compound; symmetry; system; theory; result
W2OF8; C2/m, monoclinic; Ta incorporated on the W sublattice (Ta(W)), 1 out of 6; r2SCAN+rVV10; "lattice constant a 5.832 Å; lattice constant b 8.718 Å; lattice constant c 6.538 Å; mean distance from the doped site to its 6 nearest neighbours 1.944 Å; change in volume per atom -0.178 %"
MgCdZn4S6; R3, rhombohedral; -; r2SCAN meta-GGA; "lattice constant a 6.747 Å; lattice constant c 19.16 Å"
ilmenite-type zinc metatitanate; -; vanadium incorporated on the Zn sublattice, doped with 25% vanadium; HSE06 hybrid DFT; "lattice constant a 5.072 Å; lattice constant c 13.94 Å; mean distance from the doped site to its 6 nearest neighbours 2.117 Å; change in volume per atom 0.380 %"
Mg2C3; C2/m; Pb substituting for Mg, 6.25% Pb; HSE06 hybrid DFT; "lattice constant a 4.871 Å; lattice constant b 4.724 Å; lattice constant c 5.128 Å; mean distance from the doped site to its 6 nearest neighbours 2.588 Å; change in volume per atom 4.587 %"
BaSr2Au6; -; slab cut parallel to the (10-10) plane, thickness ≈ 7 Å, indexed as {11-20} in the underlying hexagonal cell; DFT (PBEsol); "lattice constant a 3.896 Å; lattice constant b 8.221 Å; mean distance to the nearest neighbour 2.900 Å; height between the outermost atoms 4.744 Å"
Co3N; P6322; As substituting for N, 1 in 6; r2SCAN meta-GGA; "lattice constant a 4.639 Å; lattice constant c 4.421 Å; mean distance from the doped site to its 6 nearest neighbours 2.268 Å; change in volume per atom 8.245 %"
Sn3Ge11; R3m, rhombohedral; Al incorporated on the Sn sublattice (Al(Sn)) (site 2 of 3), 1 out of 9; r2SCAN meta-GGA; "lattice constant a 4.132 Å; lattice constant c 71.37 Å; mean distance from the doped site to its 4 nearest neighbours 2.460 Å; change in volume per atom -1.153 %"
Li2TlBiCl6; R-3, rhombohedral; -; HSE06 hybrid DFT; "lattice constant a 6.668 Å; lattice constant c 23.25 Å"